Relaxed structures from a DFT study of these cases:
- an O vacancy with 2 N in place of 2 O beside it near the interface of amorphous HfO2 on amorphous SiO2
- an O vacancy near the interface of amorphous HfO2 on amorphous SiO2

They can include metastable forms and reference structures, such as a clean host or a free molecule. Learned potentials proposed many of the starting structures, and made any amorphous part.

A periodic cell (Hf40N2O147Si35, charge +5, net moment 1 μB), relaxed in r2SCAN:
224
Lattice="11 0 0 0 11 0 0 0 24.3671" pbc="T T T"
Si 7.935 2.419 0.224
O 7.046 3.848 0.275
O 0.701 8.691 0.338
Hf 3.209 10.748 0.273
O 1.192 3.296 0.51
O 6.946 1.322 0.944
Hf 4.322 7.595 0.876
O 9.277 2.881 1.046
Hf 10.677 4.744 0.982
O 8.857 5.895 1.028
Hf 10.733 10.297 1.126
O 6.225 8.111 1.159
O 1.5 0.304 1.346
O 9.009 8.771 1.259
Hf 7.22 10.116 1.418
O 9.064 0.237 1.907
O 3.338 9.251 1.937
O 3.877 0.87 1.957
Hf 2.209 2.212 2.003
O 0.634 5.983 2.225
O 4.11 3.334 2.446
Hf 7.798 4.912 2.449
O 3.449 6.674 2.491
Hf 5.638 1.961 2.611
O 0.192 9.121 2.828
O 5.864 10.833 2.909
O 0.273 1.809 3.022
Hf 9.262 1.953 3.049
O 7.41 2.985 2.984
O 9.719 4.271 3.052
Hf 1.704 7.734 3.168
O 7.587 9.159 3.216
Hf 9.359 8.239 3.276
O 1.755 3.734 3.417
O 5.933 5.212 3.423
Hf 3.744 10.473 3.539
Hf 3.796 4.999 3.659
O 8.185 6.476 3.745
Hf 0.209 5.156 4.197
O 2.748 1.139 4.316
O 10.944 7.216 4.332
O 8.285 0.634 4.353
O 2.745 8.833 4.505
O 5.439 1.774 4.572
O 2.101 6.064 4.648
Hf 6.863 10.086 4.822
Hf 1.054 2.195 4.92
Hf 6.61 6.229 5.119
O 4.866 10.078 5.132
O 9.244 9.032 5.186
O 9.841 2.589 5.271
O 0.16 0.376 5.382
O 4.572 6.316 5.363
O 3.597 3.898 5.467
O 6.371 8.139 5.535
O 0.927 4.037 5.836
O 9.939 5.561 5.868
Hf 4.174 2.028 6.007
Hf 9.177 0.697 6.13
Hf 4.264 8.313 6.104
Hf 10.172 7.604 6.262
Hf 2.446 5.217 6.592
O 7.497 5.243 6.66
O 7.372 10.852 6.693
O 2.064 1.674 6.799
Hf 9.281 3.873 6.835
Hf 1.175 10.49 6.857
O 3.011 9.777 7.013
O 0.711 8.495 7.19
O 4.809 0.612 7.342
O 8.267 2.171 7.27
O 5.429 2.949 7.432
O 3.137 6.995 7.449
O 8.711 7.619 7.515
O 10.258 10.771 7.679
O 5.106 8.733 7.938
O 0.804 5.899 7.97
Hf 6.622 1.197 8.125
O 10.872 3.308 8.181
O 2.916 3.911 8.195
Hf 7.765 6.337 8.555
Hf 3.791 10.551 8.742
O 1.651 0.139 8.758
Hf 1.61 2.252 8.792
O 8.652 4.442 8.889
O 5.741 5.682 8.912
Hf 1.718 7.567 8.854
Hf 4.779 3.902 9.063
O 8.249 0.216 9.376
Hf 10.735 4.909 9.502
Hf 4.878 7.562 9.504
O 6.986 7.902 9.647
Hf 10.29 10.694 9.633
O 5.716 10.91 9.597
O 3.514 1.677 9.679
O 3.191 8.791 9.66
O 6.413 2.757 9.767
O 0.404 8.907 9.84
O 9.399 6.522 9.949
O 3.376 6.23 10.089
O 0.059 1.407 10.298
Hf 7.204 9.787 10.317
O 1.296 3.748 10.483
O 0.913 6.371 10.534
Hf 7.88 3.651 10.789
O 9.197 9.432 10.915
O 9.814 4.016 11.149
Hf 10.392 7.763 11.135
O 3.969 3.853 11.154
O 5.34 8.637 11.304
Hf 2.457 5.168 11.409
Hf 3.986 1.787 11.645
O 7.002 5.175 11.746
O 3.991 10.815 11.876
O 8.371 2.067 11.982
Hf 0.003 2.591 11.976
N 8.507 7.596 12.437
Si 4.406 9.377 12.423
O 7.258 10.602 12.366
O 2.118 1.801 12.467
O 5.809 1.884 12.553
N 7.41 7.771 12.834
Si 7.256 1.283 12.863
O 0.162 7.258 12.886
Si 6.494 6.053 12.966
O 4.929 6.392 13.021
O 3.156 8.607 13.084
O 0.569 4.044 13.301
O 2.454 5.972 13.507
O 10.901 1.432 13.579
Si 6.975 9.492 13.571
O 1.471 10.419 13.727
Si 1.448 1.024 13.812
O 5.417 9.444 13.752
Si 1.01 6.78 14.142
Si 3.949 5.885 14.259
O 7.648 1.134 14.41
O 9.172 4.212 14.43
O 7.12 5.84 14.394
Si 2.359 9.246 14.379
O 4.455 4.371 14.505
Si 10.789 4.295 14.715
O 7.963 9.615 14.788
O 2.336 1.54 15.033
O 1.49 8.043 14.985
O 0.251 5.796 15.129
Si 7.954 4.779 15.337
O 3.299 9.811 15.528
Si 8.032 0.08 15.597
O 3.996 6.73 15.606
O 6.825 3.675 15.666
Si 5.216 3.751 15.856
O 4.672 2.261 16.004
O 0.051 3.403 16.016
O 9.479 0.268 16.21
Si 3.164 1.846 16.401
O 8.521 5.604 16.567
O 6.903 0.077 16.712
O 2.409 3.077 17.132
O 4.785 4.715 17.07
Si 4.487 6.306 17.143
Si 3.436 10.042 17.13
O 0.582 1.235 17.325
Si 0.826 2.847 17.33
O 3.253 0.607 17.397
O 5.881 7.03 17.427
O 4.915 9.608 17.56
Si 10.148 0.585 17.658
O 2.403 9.166 17.978
Si 6.321 10.255 17.978
Si 8.882 5.648 18.146
O 3.392 6.727 18.222
O 10.3 6.373 18.358
O 7.247 8.997 18.401
O 9.296 1.678 18.5
O 10.224 10.274 18.562
O 0.258 3.422 18.725
O 8.754 4.162 18.723
Si 6.677 7.518 18.754
O 7.873 6.517 19.009
Si 2.66 7.952 19.02
O 6.181 0.253 19.216
Si 9.764 3.043 19.256
O 1.272 7.445 19.546
Si 10.744 7.085 19.744
O 5.832 7.413 20.106
Si 9.86 10.016 20.126
O 9.934 8.411 20.235
O 3.514 8.453 20.312
Si 7.026 0.437 20.572
O 8.407 10.591 20.55
O 7.237 2.025 20.741
O 9.667 2.907 20.868
O 10.593 6.017 20.964
O 10.95 10.815 21.05
Si 4.637 7.636 21.151
Si 8.265 2.829 21.676
O 3.973 6.254 21.675
O 6.125 10.928 21.815
O 7.73 4.296 22.09
O 1.1 7.567 22.387
O 5.287 8.491 22.387
Si 0.455 0.338 22.486
O 1.032 1.869 22.497
Si 10.772 6.577 22.468
O 2.598 4.1 22.731
O 5.178 4.194 22.798
Si 3.856 5.143 22.862
O 9.481 7.423 22.924
O 1.765 10.324 22.9
Si 6.008 9.828 22.959
O 8.35 2.022 23.094
Si 6.645 4.682 23.225
Si 1.967 2.799 23.449
Si 1.603 8.692 23.392
O 10.988 5.405 23.564
O 6.708 6.23 23.572
O 10.423 0.07 23.676
O 7.438 9.487 23.681
O 3.151 8.643 23.887
O 3.037 1.806 24.183
Hf 8.073 7.518 24.22
O 3.863 5.946 24.266
O 5.189 10.403 24.264

A periodic cell (Hf40N2O147Si35, charge +4), relaxed in r2SCAN:
224
Lattice="11 0 0 0 11 0 0 0 24.3671" pbc="T T T"
Si 7.934 2.435 0.231
O 7.039 3.856 0.267
Hf 3.215 10.759 0.279
O 0.706 8.696 0.357
O 1.174 3.308 0.531
O 6.947 1.334 0.948
Hf 4.308 7.597 0.899
Hf 10.66 4.753 1.003
O 8.832 5.914 1.048
O 9.269 2.898 1.063
O 6.209 8.131 1.15
Hf 10.731 10.306 1.141
O 8.996 8.783 1.261
O 1.492 0.31 1.362
Hf 7.222 10.137 1.421
O 9.061 0.247 1.914
O 3.36 9.274 1.924
O 3.875 0.884 1.953
Hf 2.198 2.215 2.039
O 0.61 5.992 2.244
O 4.098 3.347 2.465
Hf 7.783 4.938 2.48
O 3.425 6.688 2.512
Hf 5.622 1.972 2.626
O 0.173 9.12 2.838
O 5.849 10.841 2.9
O 0.248 1.825 3.034
O 7.388 3.006 2.991
Hf 9.242 1.97 3.071
O 9.696 4.288 3.071
Hf 1.669 7.721 3.193
O 7.571 9.173 3.215
Hf 9.338 8.253 3.29
O 1.736 3.754 3.423
O 5.914 5.238 3.446
Hf 3.712 10.489 3.54
Hf 3.766 5.004 3.688
O 8.167 6.492 3.78
Hf 0.191 5.151 4.235
O 8.25 0.645 4.349
O 2.701 1.166 4.26
O 10.903 7.213 4.356
O 2.71 8.85 4.495
O 5.4 1.765 4.575
O 2.073 6.08 4.667
Hf 6.812 10.101 4.815
Hf 1.026 2.193 4.947
Hf 6.581 6.236 5.149
O 4.819 10.099 5.132
O 9.247 9.063 5.183
O 9.808 2.589 5.272
O 0.134 0.377 5.4
O 4.542 6.313 5.398
O 3.582 3.907 5.474
O 6.311 8.159 5.499
O 0.934 4.035 5.841
O 9.933 5.544 5.912
Hf 4.149 2.041 6.034
Hf 9.143 0.671 6.132
Hf 4.226 8.322 6.12
Hf 10.112 7.597 6.273
Hf 2.43 5.227 6.634
O 7.451 5.154 6.637
O 7.333 10.833 6.679
O 2.062 1.668 6.792
Hf 9.183 3.858 6.847
Hf 1.118 10.448 6.87
O 2.967 9.781 6.998
O 0.655 8.458 7.221
O 4.782 0.602 7.337
O 8.235 2.131 7.272
O 5.402 2.941 7.431
O 8.514 7.562 7.354
O 3.11 7.01 7.48
O 10.191 10.714 7.676
O 5.068 8.744 7.941
O 0.826 5.861 7.993
Hf 6.589 1.175 8.142
O 10.83 3.281 8.17
O 2.905 3.891 8.203
Hf 7.724 6.328 8.57
O 1.584 0.134 8.741
Hf 3.753 10.552 8.733
Hf 1.566 2.244 8.807
O 8.592 4.413 8.903
O 5.686 5.691 8.89
Hf 1.675 7.539 8.927
Hf 4.766 3.907 9.073
O 8.197 0.216 9.366
Hf 10.684 4.89 9.491
Hf 4.827 7.568 9.516
O 6.946 7.886 9.632
Hf 10.254 10.668 9.639
O 5.668 10.906 9.603
O 3.466 1.615 9.703
O 3.148 8.811 9.657
O 6.382 2.744 9.75
O 9.425 6.568 9.792
O 0.373 8.896 9.868
O 3.306 6.258 10.126
O 0.028 1.386 10.315
Hf 7.173 9.768 10.322
O 1.252 3.709 10.473
O 0.849 6.312 10.565
Hf 7.838 3.614 10.829
O 9.155 9.436 10.886
O 3.933 3.846 11.123
O 9.774 4.043 11.156
Hf 10.323 7.746 11.188
O 5.315 8.662 11.28
Hf 2.393 5.135 11.433
Hf 4.021 1.781 11.645
O 6.95 5.14 11.704
O 8.471 2.035 11.995
Hf 10.938 2.578 11.975
O 4.109 10.855 12.055
O 7.263 10.619 12.33
N 8.609 7.311 12.386
O 2.147 1.797 12.461
O 5.913 1.974 12.471
Si 4.497 9.372 12.504
N 7.498 7.709 12.747
Si 7.302 1.268 12.845
Si 6.585 6.134 12.918
O 0.319 7.399 12.861
O 4.983 6.382 13.001
O 3.221 8.629 13.14
O 0.604 4.07 13.239
O 2.501 5.975 13.509
Si 7.128 9.377 13.46
O 10.941 1.463 13.615
Si 1.492 1.051 13.82
O 5.572 9.333 13.764
O 1.513 10.441 13.785
Si 1.085 6.837 14.129
Si 4.02 5.878 14.226
O 7.66 1.126 14.4
O 9.214 4.183 14.413
O 7.136 5.785 14.363
Si 2.415 9.271 14.419
O 4.48 4.352 14.511
Si 10.829 4.33 14.663
O 8.124 9.605 14.669
O 2.385 1.58 15.038
O 0.244 5.85 15.047
O 1.57 8.054 15.039
Si 7.983 4.763 15.302
Si 8.064 0.023 15.531
O 4.053 6.723 15.58
O 3.373 9.835 15.561
O 6.87 3.653 15.68
Si 5.262 3.748 15.852
O 4.715 2.261 16.042
O 0.137 3.477 15.984
O 9.472 0.275 16.215
Si 3.199 1.861 16.417
O 8.555 5.592 16.538
O 6.902 10.924 16.614
O 4.838 4.722 17.067
Si 4.52 6.31 17.115
O 2.446 3.088 17.16
Si 3.452 10.057 17.165
O 0.581 1.274 17.281
Si 0.855 2.881 17.308
O 3.255 0.621 17.422
O 5.899 7.053 17.428
Si 10.163 0.603 17.642
O 4.906 9.615 17.666
O 2.397 9.17 17.981
Si 6.353 10.234 17.963
Si 8.899 5.644 18.117
O 3.408 6.728 18.184
O 10.316 6.367 18.354
O 9.317 1.679 18.514
O 7.253 8.987 18.465
O 10.278 10.296 18.552
O 0.271 3.437 18.708
O 8.767 4.162 18.708
Si 6.685 7.499 18.771
O 7.892 6.505 18.993
Si 2.676 7.939 18.998
O 6.295 0.319 19.136
Si 9.782 3.053 19.249
O 1.303 7.405 19.545
Si 10.766 7.078 19.739
O 5.839 7.343 20.12
Si 9.908 10.027 20.111
O 9.978 8.422 20.216
O 3.536 8.439 20.289
Si 7.077 0.448 20.535
O 8.461 10.61 20.544
O 7.263 2.033 20.754
O 9.685 2.932 20.866
O 10.592 6.027 20.973
Si 4.641 7.622 21.149
O 10.991 10.818 21.051
Si 8.288 2.845 21.681
O 3.95 6.262 21.697
O 6.148 10.897 21.739
O 7.733 4.308 22.088
O 1.086 7.581 22.4
O 5.29 8.495 22.37
Si 0.462 0.339 22.499
O 1.023 1.876 22.519
Si 10.758 6.59 22.478
O 2.587 4.108 22.752
O 5.174 4.203 22.792
Si 3.849 5.147 22.879
O 9.463 7.437 22.924
Si 6.008 9.841 22.925
O 1.773 10.33 22.919
O 8.373 2.044 23.104
Si 6.642 4.689 23.221
Si 1.605 8.696 23.41
Si 1.953 2.81 23.476
O 10.965 5.423 23.582
O 6.703 6.238 23.565
O 10.422 0.056 23.677
O 7.426 9.504 23.677
O 3.155 8.635 23.892
O 3.025 1.819 24.2
Hf 8.056 7.533 24.225
O 5.174 10.454 24.199
O 3.866 5.938 24.288

A periodic cell (Hf40N2O147Si35, charge +3, net moment 1 μB), relaxed in r2SCAN:
224
Lattice="11 0 0 0 11 0 0 0 24.3671" pbc="T T T"
Si 7.935 2.425 0.214
O 7.019 3.834 0.239
Hf 3.231 10.756 0.287
O 0.732 8.68 0.41
O 1.163 3.292 0.551
O 6.961 1.311 0.931
Hf 4.304 7.584 0.935
Hf 10.641 4.727 1.004
O 8.813 5.858 1.006
O 9.258 2.881 1.062
O 6.209 8.13 1.177
Hf 10.74 10.296 1.185
O 8.986 8.749 1.298
O 1.498 0.29 1.379
Hf 7.216 10.12 1.448
O 9.062 0.215 1.948
O 3.88 0.881 1.937
O 3.379 9.274 1.912
Hf 2.196 2.198 2.085
O 0.553 5.997 2.251
O 4.109 3.331 2.49
Hf 7.757 4.927 2.458
O 3.362 6.693 2.513
Hf 5.612 1.953 2.642
O 0.156 9.117 2.889
O 5.814 10.82 2.894
O 0.228 1.805 3.046
O 7.359 3 2.979
Hf 9.222 1.954 3.097
O 9.674 4.265 3.064
Hf 1.626 7.686 3.223
O 5.878 5.364 3.287
Hf 9.315 8.278 3.337
O 7.568 9.217 3.271
O 1.735 3.769 3.393
Hf 3.653 10.492 3.534
Hf 3.748 5.007 3.684
O 8.177 6.53 3.702
O 2.632 1.177 4.156
Hf 0.185 5.1 4.219
O 8.207 0.629 4.385
O 10.86 7.183 4.42
O 2.672 8.838 4.488
O 5.383 1.714 4.588
O 2.045 6.061 4.667
Hf 6.702 10.164 4.828
Hf 0.993 2.123 4.989
Hf 6.551 6.307 5.028
O 9.781 2.497 5.206
O 4.704 10.168 5.165
O 4.526 6.343 5.313
O 9.23 9.008 5.28
O 6.198 8.252 5.446
O 0.125 0.315 5.476
O 3.62 3.912 5.475
O 0.943 3.979 5.804
O 9.886 5.421 5.84
O 7.167 4.628 5.888
Hf 4.173 2.05 6.095
Hf 4.176 8.314 6.113
Hf 9.122 0.6 6.173
Hf 9.973 7.447 6.277
Hf 8.797 3.836 6.539
Hf 2.392 5.169 6.63
O 7.292 10.782 6.718
O 2.146 1.651 6.764
Hf 1.021 10.288 6.92
O 8.095 7.074 6.97
O 2.899 9.726 7.011
O 0.518 8.321 7.233
O 8.257 2.029 7.331
O 4.784 0.567 7.382
O 3.035 6.965 7.434
O 5.417 2.9 7.5
O 10.103 10.595 7.734
O 0.782 5.759 7.936
O 4.991 8.699 7.974
Hf 6.603 1.089 8.213
O 10.918 3.071 8.182
O 2.92 3.852 8.217
O 8.644 4.56 8.43
O 1.535 0.086 8.716
Hf 7.67 6.354 8.688
Hf 3.731 10.505 8.73
Hf 1.563 2.183 8.81
O 5.668 5.717 8.872
Hf 1.617 7.431 8.935
Hf 4.754 3.941 9.089
Hf 10.571 4.736 9.304
O 8.17 0.178 9.514
Hf 4.755 7.594 9.6
O 3.06 8.771 9.646
O 9.415 6.59 9.665
O 6.911 7.952 9.659
Hf 10.226 10.597 9.709
O 5.663 10.85 9.655
O 3.468 1.496 9.781
O 6.372 2.768 9.795
O 0.327 8.805 9.862
O 3.228 6.231 10.121
O 0.056 1.247 10.447
O 1.157 3.628 10.463
O 0.741 6.173 10.495
Hf 7.15 9.729 10.537
O 9.518 3.873 10.919
O 9.179 9.389 10.999
O 3.908 3.849 11.099
Hf 7.573 3.397 11.216
Hf 10.278 7.641 11.199
O 5.197 8.792 11.284
Hf 2.261 5.071 11.428
Hf 4.074 1.812 11.645
O 6.92 5.172 11.648
Hf 10.808 2.573 11.928
O 4.33 0.005 12.343
O 8.681 1.958 12.285
N 8.531 7.142 12.373
O 2.257 1.838 12.466
O 6.218 2.17 12.455
N 7.435 7.979 12.55
O 7.293 10.677 12.507
Si 4.564 9.445 12.63
Si 6.847 6.347 12.806
O 0.449 7.37 12.776
O 5.168 6.503 12.914
Si 7.433 1.247 13.053
O 0.598 4.165 13.08
O 3.229 8.743 13.168
O 2.627 6.023 13.436
Si 7.195 9.338 13.559
O 0.032 1.615 13.662
Si 1.564 1.149 13.818
O 1.506 10.536 13.816
O 5.632 9.302 13.871
Si 4.197 5.978 14.089
Si 1.216 6.864 14.068
O 7.208 5.943 14.327
O 9.274 4.296 14.35
O 4.598 4.435 14.414
Si 2.404 9.358 14.437
O 7.607 1.12 14.628
Si 10.899 4.377 14.577
O 8.18 9.586 14.78
O 2.477 1.651 15.036
O 0.398 5.858 14.992
O 1.583 8.102 15.01
Si 8.049 4.917 15.239
O 4.168 6.813 15.466
O 6.95 3.791 15.638
O 3.348 9.912 15.594
Si 8.121 10.971 15.669
Si 5.337 3.86 15.78
O 0.205 3.498 15.891
O 4.799 2.369 16.006
O 9.568 0.27 16.243
Si 3.29 1.96 16.404
O 8.647 5.707 16.493
O 7.042 10.846 16.819
O 4.851 4.814 16.989
Si 4.541 6.405 17.018
O 2.497 3.171 17.133
Si 0.905 2.941 17.247
Si 3.463 10.153 17.187
O 0.653 1.327 17.275
O 3.362 0.731 17.426
O 5.915 7.103 17.449
Si 10.251 0.636 17.66
O 4.901 9.643 17.666
O 3.374 6.843 18.028
O 2.387 9.309 18.029
Si 8.953 5.698 18.076
Si 6.329 10.211 18.106
O 10.363 6.42 18.357
O 9.387 1.708 18.517
O 0.303 3.508 18.64
O 8.809 4.193 18.611
O 10.358 10.336 18.583
O 7.142 8.967 18.733
Si 6.656 7.43 18.849
O 7.933 6.513 18.98
Si 2.694 8.007 18.95
O 6.223 0.337 19.235
Si 9.824 3.113 19.206
O 1.342 7.466 19.553
Si 10.804 7.12 19.748
Si 9.935 10.059 20.127
O 5.801 7.084 20.162
O 3.619 8.436 20.221
O 9.993 8.453 20.223
O 8.488 10.667 20.525
Si 7.098 0.498 20.575
O 7.303 2.086 20.735
O 9.709 3.03 20.827
O 10.623 6.055 20.967
O 0.006 10.826 21.09
Si 4.637 7.585 21.151
Si 8.323 2.904 21.664
O 3.857 6.31 21.771
O 6.224 10.975 21.827
O 7.739 4.351 22.084
O 5.335 8.531 22.287
O 1.071 7.592 22.428
Si 0.462 0.329 22.546
Si 10.755 6.587 22.49
O 1.004 1.871 22.552
O 2.576 4.101 22.78
O 5.165 4.233 22.752
Si 3.827 5.151 22.914
O 9.45 7.419 22.93
Si 6.035 9.844 22.934
O 1.774 10.318 22.957
O 8.413 2.084 23.078
Si 6.631 4.701 23.213
Si 1.944 2.801 23.505
Si 1.615 8.681 23.451
O 10.963 5.407 23.579
O 6.675 6.247 23.581
O 10.416 0.03 23.713
O 7.438 9.48 23.697
O 3.177 8.602 23.887
O 3.027 1.805 24.195
Hf 8.055 7.515 24.249
O 5.178 10.426 24.201
O 3.874 5.903 24.341

A periodic cell (Hf40N2O147Si35, charge +5, net moment 1 μB), relaxed in r2SCAN:
224
Lattice="11 0 0 0 11 0 0 0 24.3671" pbc="T T T"
Si 7.899 2.426 0.181
O 6.985 3.841 0.247
Hf 3.204 10.747 0.223
O 0.712 8.67 0.36
O 1.154 3.295 0.502
O 6.925 1.314 0.9
Hf 10.614 4.721 0.943
Hf 4.271 7.573 0.897
O 9.242 2.876 1.008
O 8.802 5.845 0.966
Hf 10.72 10.293 1.117
O 6.17 8.127 1.184
O 1.491 0.281 1.314
O 8.959 8.742 1.281
Hf 7.188 10.111 1.412
O 9.042 0.216 1.88
O 3.854 0.874 1.889
O 3.314 9.242 1.879
Hf 2.181 2.199 1.991
O 0.569 5.948 2.211
Hf 7.729 4.908 2.413
O 4.053 3.324 2.466
O 3.337 6.669 2.495
Hf 5.591 1.971 2.593
O 0.148 9.139 2.83
O 0.251 1.777 2.947
O 7.363 2.977 2.941
O 5.783 10.841 2.86
Hf 9.229 1.95 3.014
O 9.653 4.246 3.02
Hf 1.607 7.719 3.165
O 5.864 5.228 3.324
Hf 9.306 8.296 3.314
O 7.539 9.227 3.261
O 1.694 3.723 3.447
Hf 3.644 10.476 3.472
O 8.152 6.529 3.635
Hf 3.727 5.013 3.67
Hf 0.128 5.136 4.149
O 2.703 1.171 4.175
O 8.21 0.644 4.301
O 10.873 7.193 4.303
O 2.65 8.838 4.472
O 5.428 1.744 4.568
O 2 6.008 4.717
Hf 6.69 10.24 4.768
Hf 1.032 2.121 4.866
Hf 6.506 6.439 4.954
O 9.875 2.431 5.118
O 4.695 10.175 5.116
O 4.48 6.45 5.171
O 9.278 9.053 5.249
O 0.194 0.28 5.333
O 3.557 3.92 5.509
O 6.242 8.321 5.472
O 9.807 5.513 5.801
O 0.749 3.945 5.885
Hf 9.18 0.572 6.047
Hf 4.182 2.036 6.038
Hf 4.189 8.336 6.073
Hf 10.132 7.559 6.292
Hf 2.34 5.166 6.635
O 7.097 5.749 6.637
O 7.331 10.853 6.657
O 2.099 1.63 6.765
Hf 9.71 3.708 6.775
Hf 1.14 10.385 6.835
O 3.001 9.771 6.989
O 0.749 8.384 7.139
O 8.421 2.11 7.218
O 4.835 0.634 7.38
O 5.473 2.967 7.4
O 3.096 6.898 7.446
O 10.233 10.701 7.647
O 8.887 7.713 7.739
O 0.753 5.778 8.018
O 5.019 8.689 7.965
Hf 6.713 1.183 8.107
O 2.931 3.818 8.24
O 10.971 3.116 8.268
O 8.886 4.649 8.369
Hf 7.727 6.344 8.449
O 1.621 0.062 8.722
Hf 3.816 10.477 8.704
Hf 1.656 2.147 8.836
Hf 1.693 7.454 8.916
Hf 4.817 3.921 9.034
O 5.697 5.691 9.039
O 8.236 0.226 9.42
Hf 10.582 4.836 9.542
Hf 4.843 7.547 9.573
O 6.922 7.935 9.62
Hf 10.289 10.632 9.605
O 5.722 10.884 9.633
O 6.446 2.757 9.708
O 3.129 8.757 9.676
O 3.5 1.462 9.804
O 0.311 8.771 9.755
O 3.249 6.212 10.142
O 9.214 6.331 10.104
O 0.144 1.249 10.415
Hf 7.192 9.733 10.389
O 1.198 3.658 10.531
O 0.779 6.269 10.622
O 9.194 9.433 10.892
O 9.541 3.729 10.962
O 3.976 3.783 11.121
Hf 10.228 7.703 11.077
Hf 7.619 3.222 11.201
O 5.307 8.715 11.349
Hf 2.353 5.052 11.436
Hf 4.133 1.763 11.641
Hf 10.877 2.51 11.967
O 6.71 4.719 12.027
O 8.73 1.781 12.271
O 6.257 1.902 12.3
O 2.327 1.873 12.497
O 7.363 10.46 12.528
O 4.304 10.913 12.481
N 7.961 7.924 12.716
Si 4.725 9.409 12.667
O 0.115 7.77 12.846
O 4.808 6.301 12.925
N 8.674 7.011 12.906
Si 7.471 1.068 13.002
O 0.523 4.139 13.148
Si 5.934 5.17 13.353
O 2.272 6.272 13.387
O 3.426 8.546 13.391
O 0.097 1.51 13.675
Si 7.322 9.244 13.7
O 1.7 10.516 13.659
Si 1.65 1.144 13.823
Si 3.702 6.925 13.909
O 5.753 9.07 13.908
Si 0.842 7.05 14.042
O 5.107 4.022 14.157
O 9.173 4.229 14.422
O 6.99 5.793 14.408
Si 2.383 9.402 14.539
O 7.5 1.052 14.587
Si 10.794 4.414 14.602
O 0.072 5.989 14.908
O 8.222 9.593 14.943
O 1.481 8.174 15.011
O 2.501 1.582 15.095
Si 7.997 4.886 15.346
O 4.029 6.939 15.441
Si 8.054 0.035 15.743
O 3.343 9.914 15.667
Si 5.423 3.71 15.77
O 0.246 3.644 15.934
O 7.033 3.717 15.932
O 4.801 2.279 16.098
O 9.477 0.453 16.275
Si 3.276 1.927 16.486
O 8.617 5.835 16.461
O 4.694 4.812 16.687
O 6.93 10.904 16.839
Si 4.474 6.384 16.95
O 2.506 3.172 17.161
O 0.617 1.398 17.253
Si 0.907 3.006 17.28
Si 3.421 10.136 17.288
O 5.877 7.008 17.397
O 3.296 0.706 17.522
Si 10.224 0.714 17.686
O 4.857 9.603 17.722
Si 8.949 5.747 18.045
O 3.34 6.794 17.999
O 2.324 9.245 18.03
Si 6.289 10.196 18.135
O 10.345 6.489 18.309
O 8.858 4.218 18.505
O 10.318 10.357 18.525
O 9.413 1.748 18.617
O 7.135 8.924 18.635
O 0.336 3.556 18.686
Si 6.621 7.397 18.797
O 7.896 6.485 18.973
Si 2.668 7.945 18.955
Si 9.841 3.185 19.233
O 6.174 0.289 19.285
O 1.344 7.372 19.57
Si 10.784 7.127 19.73
O 5.761 7.088 20.108
Si 9.919 10.079 20.082
O 3.592 8.426 20.198
O 10.009 8.478 20.191
O 8.462 10.651 20.496
Si 7.093 0.511 20.589
O 7.311 2.103 20.687
O 9.677 3.154 20.845
O 10.549 6.054 20.927
O 10.995 10.861 21.021
Si 4.625 7.591 21.128
Si 8.281 2.951 21.645
O 3.854 6.317 21.754
O 6.24 0.028 21.871
O 7.671 4.38 22.082
O 5.337 8.555 22.236
Si 10.714 6.581 22.448
O 1.034 7.581 22.38
Si 0.446 0.332 22.488
O 0.984 1.872 22.501
O 2.536 4.108 22.718
O 5.117 4.224 22.767
Si 3.784 5.153 22.89
O 9.413 7.412 22.904
Si 6.027 9.851 22.922
O 1.751 10.31 22.901
O 8.365 2.103 23.043
Si 6.574 4.711 23.224
Si 1.925 2.804 23.443
Si 1.591 8.67 23.396
O 10.937 5.395 23.526
O 10.394 0.026 23.649
O 6.605 6.254 23.612
O 7.422 9.469 23.69
O 3.157 8.601 23.835
O 3.006 1.809 24.147
Hf 8.033 7.502 24.233
O 5.166 10.401 24.205
O 3.799 5.898 24.321
